DFT results

amorphous phase of In-Ga-Zn-O with 2:3:1 cation stoichiometry, Ga atom (bonded to 5 O at 1.83 to 2.10 Å), defect-free, quenched sample 8
functional: HSE06 on r2SCAN geometries
remark: such values missed their lab check; a learned potential made the glass
quadrupole coupling C_Q of ⁷¹Ga: -26.7 MHz

amorphous phase of In-Ga-Zn-O with 1:4:1 cation stoichiometry, Ga atom (bonded to 5 O at 1.86 to 2.09 Å), defect-free, quenched sample 6
functional: HSE06 on r2SCAN geometries
remark: such values missed their lab check; a learned potential made the glass
quadrupole coupling C_Q of ⁷¹Ga: 20.8 MHz

amorphous Ga-Zn-O with Ga:Zn = 5:1, Ga atom (bonded to 4 O; 2.43 Å from the defect) at interstitial H (charge +1; as a hydroxyl; nearest metals Ga at 2.4 Å, Ga at 2.4 Å, Ga at 2.4 Å, Ga at 2.5 Å and Ga at 2.9 Å)
functional: LAK on r2SCAN geometries
remark: such values missed their lab check; a learned potential made the glass
quadrupole coupling C_Q of ⁷¹Ga: -23.3 MHz

amorphous Ga-Zn-O with Ga:Zn = 1:1, Ga atom (bonded to 4 O at 1.80 to 1.95 Å), defect-free, quenched sample 8
functional: r²SCAN
remark: such values missed their lab check; a learned potential made the glass
quadrupole coupling C_Q of ⁷¹Ga: -20.8 MHz
field-gradient asymmetry η: 0.51

amorphous In-Ga-O with In:Ga = 1:1, Ga atom (bonded to 5 O; 3.45 Å from the defect) at interstitial H (charge -1; as H on metal; nearest metals In at 1.8 Å, In at 2.1 Å, Ga at 2.7 Å, In at 3.2 Å and Ga at 3.4 Å)
functional: LAK on r2SCAN geometries
remark: such values missed their lab check; a learned potential made the glass; usually not the lowest form at this charge; includes a lasting rearrangement of the glass
quadrupole coupling C_Q of ⁷¹Ga: -13.3 MHz

amorphous Ga2O3, Ga atom (bonded to 4 O; 3.50 Å from the defect) at interstitial H (charge -1; as a hydroxyl; nearest metals Ga at 2.4 Å, Ga at 2.4 Å, Ga at 2.9 Å, Ga at 3.3 Å and Ga at 3.4 Å)
functional: r²SCAN
remark: such values missed their lab check; a learned potential made the glass; metals trap two of the electrons; includes a lasting rearrangement of the glass
quadrupole coupling C_Q of ⁷¹Ga: -14.1 MHz
field-gradient asymmetry η: 0.60

amorphous Ga-Zn-O with Ga:Zn = 2:1, Ga atom (bonded to 4 O; 3.65 Å from the defect) at interstitial H (charge +1; as a hydroxyl; nearest metals Ga at 2.4 Å, Zn at 2.5 Å, Zn at 2.6 Å, Ga at 2.8 Å and Ga at 3.1 Å)
functional: HSE06 on r2SCAN geometries
remark: such values missed their lab check; a learned potential made the glass
quadrupole coupling C_Q of ⁷¹Ga: -16.9 MHz

amorphous In-Ga-O with In:Ga = 1:2, Ga atom (bonded to 4 O; 2.75 Å from the defect) at interstitial H (charge +1; as a hydroxyl; nearest metals Ga at 2.6 Å, Ga at 2.6 Å, Ga at 2.7 Å, Ga at 3.1 Å and In at 3.3 Å)
functional: r²SCAN
remark: such values missed their lab check; a learned potential made the glass; includes a lasting rearrangement of the glass; the sign means little, as η is near 1
quadrupole coupling C_Q of ⁷¹Ga: -20.0 MHz
field-gradient asymmetry η: 0.97